triclinic CoFe2Ni4Pt5 in P1 / MACE-MPA-0 (machine-learned potential) / energy relative to the composition-weighted average of FePt3Ni2 and FeCo3Ni2 in their P-1 forms: -6.996 meV/atom